First-principles data

DFT-PBEsol run on In4Ga2Al2SbAs7 (Amm2) finished: ΔH_mix relative to In2GaAlSb4 (Pmm2) and In2GaAlAs4 (Pmm2) = 5.564 meV per atom